When K2SrZn2Se3S (space group P1) (P1 order with 41% unlike pairs) is calculated with GGA-PBEsol (remark: doubtful: it relaxed to a cell whose proportions differ from the given one's by over 8%), the total-energy difference E − E(ordered Cm) is -5.498 meV/atom.
We ran r2SCAN meta-GGA on TiNb4N5 (space group C2/m) (at 12 GPa) and found that its maximum first-shell bond length around titanium is 2.092 Å and its relative change in volume ΔV/V0 is -3.637 %.
We ran r2SCAN meta-GGA on AuCd-type MoPt (+1% uniaxial strain along [100]) and found that its maximum first-shell bond length around platinum is 2.822 Å and its mean transverse normal strain is -0.225 %.
When C18H8N4O2 (space group P21/c) is calculated with DSH, the calculated minimum direct energy gap is 3.336 eV.
We ran r²SCAN+SOC on SnPb₂TeO₄Br₂ (space group Amm2, #38) (-1.2% biaxial strain in the (100) plane) and found that its directionally averaged hole effective mass (harmonic mean) is 1.067 m_e, its strain energy is 1.794 meV/atom and its mean in-plane normal stress in the tension-positive convention is -1.213 GPa.
When K₂CdSnCl₆ (space group R3, #146) is calculated with PET-OMAD-S (machine-learned potential), the cell volume per atom is 28.9 Å^3/atom.
We ran r²SCAN+D3(BJ) on ZrSnPt₃Se₁₀ (space group P3m1, #156) (+0.8% biaxial strain in the (0001) plane) and found that its cell volume per atom is 22.9 Å^3/atom.
When In₅AlAs₄Sb₂ (space group P3m1, #156) is calculated with PET-OMAD-S (machine-learned potential), the cell volume per atom is 29.3 Å^3/atom.
We ran MACE-MPA-0 (machine-learned potential) on MgSn₅S₆ (space group C2/m, #12) and found that its formation enthalpy is -0.54 eV per atom.
We ran GGA-PBEsol on Rh₅Cu₃ (space group Cmmm, #65) and found that its formation enthalpy is 0.12 eV per atom.
We ran HSE06 hybrid DFT on InNbO₄ (space group C2/c, #15) and found that its threshold energy for strong absorption (10 per micrometer) is 5.062 eV, its spectral reflectance at 589 nm is 14.08 %, its RI at 589 nm is 2.201, its optical constant k at λ = 589 nm is 0.000, its RI at 193 nm is 2.548 and its optical constant k at λ = 193 nm is 1.262.
When Cu₃Ga (space group Fm3̄m, #225) (on the lattice of Co3Ga) is calculated with GGA-PBEsol, the mean density of states in a window of roughly ±0.2 eV centred on EF is 0.252 states/eV per atom, the mean Fermi velocity ⟨vF⟩ is 12.08 10⁵ m/s, the GH is 45.29 GPa, the E_VRH is 127.6 GPa, the elastic modulus C11 is 234.7 GPa and the elastic modulus C12 is 231.5 GPa.
When C22H8S6 (space group P-1) (at 1 GPa) is calculated with rVV10 (remark: without LO-TO splitting), the top zone-centre optical mode is 3129 cm^-1.
We ran r²SCAN+D3(BJ) on Ga₂TeS (space group R3m, #160) (-2% uniaxial strain along [1-100]) and found that its strain energy is 2.846 meV/atom and its uniaxial tensile stress (negative in compression) is -1.708 GPa.
We ran r2SCAN meta-GGA on Au₂NiIn (space group I4/mmm, #139) and found that its volumetric mass density is 14.33 g/cm³, its mean nearest-neighbor separation is 2.835 Å and its mean distance between the nickel site and the 12 closest atoms is 2.855 Å.
We ran r2SCAN meta-GGA on Pb₃ZnSTe₃ (space group R3m, #160) and found that its directionally averaged hole effective mass (harmonic mean) is 0.688 m_e and its median photon energy of the optical transitions is 3.963 eV.
When CoPdS₃ (space group R3c, #161) is calculated with GGA-PBEsol, the cell volume per atom is 15.3 Å^3/atom.
When C₄H₅N₃Se (space group P1̄, #2) (on the lattice of C4H5N3S) is calculated with HSE06+D3(BJ) (remark: doubtful), the directionally averaged hole effective mass (harmonic mean) is 2.846 m_e.
We ran GGA-PBEsol on Ir₄Rh₂NiAl₇ (space group C2/m, #12) and found that its calculated band-gap energy is 0.00 eV.
When NiAg₈ (space group I4/mmm, #139) is calculated with GGA-PBEsol, the bulk modulus K is 126 GPa.
When Sc₃Au₂In (space group P4/mmm, #123) is calculated with revTPSS (remark: doubtful: it includes the strain energy of another functional's geometry), the formation enthalpy is -0.68 eV per atom.
When PSnF7 (space group P-1) is calculated with r²SCAN+rVV10, the formation enthalpy is -2.74 eV per atom.
When Mo₂CrRuN₄ (space group P3̄m1, #164) is calculated with BLYP, the formation enthalpy is -0.32 eV per atom.
When Ca₂CuO₃ (space group Immm, #71) (at 10 GPa) is calculated with r2SCAN meta-GGA, the maximum first-shell bond length around calcium is 2.433 Å and the relative change in volume ΔV/V0 is -6.929 %.